First-principles data

According to r2SCAN on r2SCAN+rVV10 geometries, a surface Si atom (bonded to 4 Ni and Si, and to C of the adsorbate; level with the adsorbate-free surface's top heavy atom) beside intact adsorbed acetic acid on pristine NiSi(010) in the Pnma setting with b as the smallest lattice parameter (coverage 0.89 per nm²) (remark: the thin slab distorts; the surface is metastable, as it has a lower form; at best metastable, as a reacted form is lower) has a Bader charge of Si (ground state) of 0.90 e and a Bader charge of Si (with the core hole, counting its charge) of -0.01 e.
At the r2SCAN on r2SCAN+rVV10 geometries level, a Si atom (in SiH; bonded to H, and to 3 Ru of the surface; one of 2 alike) of reacted Si2H6 (split into H2Si2 (on Ru) and 4 × H (on Ru)) on pristine Ru(0001) (coverage 0.99 per nm²) (remark: other products may be lower) shows a Bader charge of Si (ground state) of 1.44 e, a Bader charge of Si (with the core hole, counting its charge) of 0.32 e and an adsorbate's gain of Bader electrons with the core hole (which overstates the charge transfer) of 1.75.
At the r2SCAN on r2SCAN+rVV10 geometries level, a surface Si atom (bonded to O and 2 C, and to N of the adsorbate; 1.2 Å below the adsorbate-free surface's top heavy atom) beside reacted Sn(NMe2)4 (split into C4H12N2Sn (with no bond to the surface), C2H6N (on Si) and C3H9N (with CH3 from the slab, with no bond to the surface)) on α-cristobalite SiO2(101) with 2.4 OSiMe3 and 2.4 OH per nm² (coverage 0.61 per nm²) (remark: one of several forms of this termination; other products may be lower) shows a Bader charge of Si (ground state) of 2.97 e and a Bader charge of Si (with the core hole, counting its charge) of 2.51 e.
At the r2SCAN on r2SCAN+rVV10 geometries level, a surface Si atom (bonded to O and 2 Si, and to O of the adsorbate; 1.4 Å below the adsorbate-free surface's top heavy atom) beside reacted MeCHO (inserted into a surface Si-Si bond) on Si(100)-(2×1), with one OH and one H on each dimer, and every OH on the same side of the row (coverage 0.85 per nm²) (remark: other products may be lower) shows a Bader charge of Si (ground state) of 1.61 e and a Bader charge of Si (with the core hole, counting its charge) of 0.88 e.
At the r2SCAN level, the O_N-C_Si associate in β-Si3N4 (space group P63/m, hexagonal) (charge -1, on the N site with 3 Si at 1.73 to 1.74 Å) shows a Bader charge of Si (one atom 3.3 Å from the defect's centre) of 3.07 e, a Bader charge of Si (one atom 3.5 Å from the defect's centre) of 3.07 e, a Bader charge of N (one atom 3.5 Å from the defect's centre) of -2.31 e, a Bader charge of N (one atom 3.9 Å from the defect's centre) of -2.32 e, a Bader charge of N (mean over 3 atoms 4.0 Å from the defect's centre) of -2.32 e and a Bader charge of N (one atom 4.8 Å from the defect's centre) of -2.29 e.
According to r2SCAN on r2SCAN+rVV10 geometries, a Si atom (in C6H17N3Si; bonded to 3 N, and to 2 W of the surface) of reacted SiH(NMe2)3 (split into C6H18N3Si (on W) and H (on W)) on pristine W(110) (coverage 0.88 per nm²) (remark: other products may be lower) has a Bader charge of Si (ground state) of 2.10 e, a Bader charge of Si (with the core hole, counting its charge) of 1.56 e and an adsorbate's gain of Bader electrons with the core hole (which overstates the charge transfer) of 1.14.
According to r2SCAN, Cl on C's site next to interstitial H in 4H-SiC (space group P63mc) (4H polytype, charge +2, on the C site with 4 Si at 1.89 Å) has a Bader charge of Si (one atom 0.5 Å from the defect's centre) of 2.71 e, a Bader charge of C (mean over 3 atoms 1.9 Å from the defect's centre) of -2.71 e, a Bader charge of Si (mean over 2 atoms 3.0 Å from the defect's centre) of 2.73 e, a Bader charge of Si (one atom 3.1 Å from the defect's centre) of 2.73 e, a Bader charge of Si (mean over 2 atoms 3.4 Å from the defect's centre) of 2.71 e and a Bader charge of Si (one atom 3.5 Å from the defect's centre) of 2.72 e.
According to r2SCAN on r2SCAN+rVV10 geometries, a surface Si atom (bonded to 3 Co and 3 Si, and to F of the adsorbate; level with the adsorbate-free surface's top heavy atom) beside reacted BF3 (split into BF2 (on Co) and F (on Si)) on adsorbate-free CoSi2(111) cut to expose an intact Si-Co-Si sandwich layer (coverage 0.91 per nm²) (remark: other products may be lower) has a Bader charge of Si (ground state) of 1.19 e and a Bader charge of Si (with the core hole, counting its charge) of 0.42 e.
According to r2SCAN on r2SCAN+rVV10 geometries, a Si atom (bonded to 2 H, and to 2 Ru and 2 Al of the surface) of intact adsorbed SiH3 on clean RuAl(110) slab (coverage 1.00 per nm²) (remark: partly dissociated, with a bond stretched by over 18%; at best metastable, as a reacted form is lower) has a Bader charge of Si (ground state) of 1.35 e, a Bader charge of Si (with the core hole, counting its charge) of 0.44 e and an adsorbate's gain of Bader electrons with the core hole (which overstates the charge transfer) of 1.30.
According to r2SCAN on r2SCAN+rVV10 geometries, a surface Si atom (bonded to H, Si and Ge, and to C of the adsorbate; level with the adsorbate-free surface's top heavy atom) beside reacted GaMe3 (split into C2H6Ga (on Ge) and CH3 (on Si)) on Si0.5Ge0.5(100)-(2×1), with one H on each dimer atom (coverage 0.82 per nm²) (remark: one random arrangement of the alloy; other products may be lower) has a Bader charge of Si (ground state) of 1.47 e and a Bader charge of Si (with the core hole, counting its charge) of 0.30 e.
According to r2SCAN on r2SCAN+rVV10 geometries, a Si atom (in C3H9Si; bonded to 3 C, and to O of the surface) of the adsorbed product of the step SiMe3Cl → SiMe3* + Cl* on pristine α-Al2O3(0001) (coverage 0.73 per nm²) (remark: the product may have lower forms) has a Bader charge of Si (ground state) of 2.88 e, a Bader charge of Si (with the core hole, counting its charge) of 2.11 e and an adsorbate's gain of Bader electrons with the core hole (which overstates the charge transfer) of 0.25.